formula  space group  method  result
Mg3Ni2Ga2  Pbcm  r²SCAN  Ni 3d partial density of states at the Fermi level per eV per Ni atom 0.43; Ga 4s partial density of states at the Fermi level per eV per Ga atom 0.054; Ga 4p partial density of states at the Fermi level per eV per Ga atom 0.54
Au5Li  Cmmm  r²SCAN  Au 5d partial density of states at the Fermi level per eV per Au atom 0.084